Calculations on single Ta adatom on a free-standing pristine 1H-MoTe2 monolayer (at its adsorption site) with r²SCAN+rVV10 (remark: this method missed its lab check) yield a distance from the sheet's mid-plane of 3.33 angstrom.
Calculations on one nitrogen atom on suspended defect-free monolayer 1H-WS2 (at a site where it displaces an atom of the sheet) with r²SCAN+rVV10 (remark: bonds of the sheet break open) yield a distance from the midplane of the sheet of 1.14 angstrom, a lateral dist. to defect center of 1.79 angstrom, a distance from the guest N to the nearest S atom in the sheet of 1.66 angstrom and a distance from the guest N to the nearest W atom in the sheet of 2.13 angstrom.